Computed values

According to r2SCAN meta-GGA, Hg3F5 (space group I4/mmm) has a D_calc of 9.42 g cm⁻³, an E_hull (compound itself excluded from the hull) of 19 meV per atom and a cohesive energy of 2.25 eV per atom.
According to r2SCAN+U+rVV10, monoclinic PdNiCl4 (space group P21/m, No. 11) has a largest atomic magnetic moment of 1.67 μ_B, a saturation magnetisation μ_0M_s of 0.00 T and an energy by which FM order is favored over the best competing order of -5 meV per magnetic atom.
At the r2SCAN meta-GGA level, tetragonal Mo2PbO6 (space group P4/mmm, No. 123) shows a D_calc of 6.95 g cm⁻³, a cohesive energy of 5.40 eV per atom and a D(EF) of 0.274 per eV per atom.
According to r2SCAN+rVV10, RbFeBeAs2 (space group Cccm) has a D_calc of 4.63 g cm⁻³, an E_hull (compound itself excluded from the hull) of -35 meV per atom and a cohesive energy of 3.58 eV per atom.
At the r2SCAN+rVV10 level, monoclinic LaRbGeS4 (space group P21, No. 4) shows an atomic volume of 27.3 Å³ per atom.
At the r2SCAN meta-GGA level, monoclinic CuLaBaTlO5 (space group P21, No. 4) shows an E_f of -2.09 eV per atom.
According to DFT (PBE), BiGa(BO3)2 (space group R-3) has an E_f of -1.98 eV per atom.
At the r2SCANh level, thallium indium disulfide-III shows a magnetic moment of 0.00 μ_B/atom.
At the r2SCAN meta-GGA level, TcP2O7 (space group P21) shows a D_calc of 3.42 g cm⁻³ and a cohesive energy of 5.43 eV per atom.
According to HSE06 hybrid DFT, VO(OH)2 (space group Imm2) has a computed band gap of 3.34 eV.
At the HSE06 hybrid DFT level, rhombohedral KCs4F5 (space group R-3m, No. 166) shows an atomic volume of 26.1 Å³ per atom.
According to r2SCAN+rVV10, Li3Sc3Te2O12 (space group R3) has a magnetic moment of 0.00 μ_B/atom.
At the DFT (PBE) level, tetragonal GaCuCl4 (space group P-42c, No. 112) shows a computed band gap of 1.77 eV.
According to r2SCAN+rVV10, rhombohedral NiLa5Se4 (space group R-3m, No. 166) has an atomic volume of 27.7 Å³ per atom.
In the lab, Nb2C (P-3m1) shows a density of 7.86 g/cm³ (Mo2C type, pycnometer). In the lab, Nb2C (hexagonal, P63/mmc) shows a cohesive energy of 8.1 eV per atom (atomization energy from thermochemical data at 298 K). At the DFT (PBE) level, trigonal diniobium carbide (space group P-3m1, No. 164) shows a D_calc of 7.73 g cm⁻³, an E_hull (compound itself excluded from the hull) of 16 meV per atom, a cohesive energy of 7.78 eV per atom and a D(EF) of 0.40 per eV per atom.
According to r2SCAN meta-GGA, hexagonal Tc3Mo2N3 (space group P-6m2, No. 187) has an atomic volume of 11.0 Å³ per atom.
According to r2SCAN meta-GGA, ZnGeN2 (space group P-42c) (species: H2O, start: crystal) has a H2O uptake by weight in the first reaction step of 32.6 %.
At the r2SCAN meta-GGA level, cubic barium metavanadate (space group Fd-3m, No. 227) shows a magnetic moment of 0.00 μ_B/atom.
At the r2SCAN+U level, monoclinic Co2KF6 (space group Cm, No. 8) shows an atomic volume of 15.3 Å³ per atom.
At the r2SCAN meta-GGA level, LiSrNbO4 (space group I-4) shows a D_calc of 4.10 g cm⁻³, an E_hull (compound itself excluded from the hull) of 72 meV per atom and a cohesive energy of 5.94 eV per atom.
According to DFT (PBEsol), Ba2TaIrSe6 (space group P-3m1) has a D_calc of 7.37 g cm⁻³.
At the DFT (PBE) level, cubic OsWTa2 (space group Fm-3m, No. 225) shows a magnetic moment of 0.00 μ_B/atom.
At the HSE06 hybrid DFT level, orthorhombic InRb2Br5 (space group Cmcm, No. 63) shows a computed band gap of 3.34 eV.
According to r2SCAN meta-GGA, hexagonal AlCu3Zr2 (space group P63/mmc, No. 194) (no spin) has an E_f of -0.28 eV per atom.
At the r2SCAN+rVV10 level, Mg7Zr3As4Se6 (space group R3m) shows a magnetic moment of 0.00 μ_B/atom.
At the DFT (PBE) level, rhombohedral CdCuF4 (space group R-3, No. 148) shows a largest atomic magnetic moment of 0.71 μ_B, a saturation magnetisation μ_0M_s of 0.12 T and an energy by which FM order is favored over the best competing order of 4 meV per magnetic atom.
At the r2SCAN+U+rVV10 level, YMnO3 (space group P21/m) (metal: Li, role: cathode) shows an average voltage vs. Li down to 1.5 V of 1.86 V, a Li storage capacity down to 1.5 V of 70 mAh/g and a ΔV/V0 after Li uptake to a lower cutoff of 1.5 V of 19 %.
According to HSE06 hybrid DFT, orthorhombic ScCuPbS3 (space group Cmcm, No. 63) has a computed minimum vertical gap between the valence and conduction bands of 2.36 eV.
At the r2SCAN+rVV10 level, monoclinic BiNaO2 (space group C2/c, No. 15) shows an E_f of -1.52 eV per atom.
At the r2SCAN+D4 level, (C2N2SCl2)2(Cl2) (space group P-1) shows a magnetic moment of 0.00 μ_B/atom.
At the r2SCAN+rVV10 level, monoclinic La4O4Te3Br4 (space group P2, No. 3) shows a computed band gap of 1.65 eV.
According to HSEsol, cubic ThCs2Cl6 (space group Fm-3m, No. 225) has a computed minimum vertical gap between the valence and conduction bands of 6.46 eV, a computed Eg^SOC of 6.37 eV, a D_calc of 3.80 g cm⁻³ and an E_hull (compound itself excluded from the hull) of 14 meV per atom.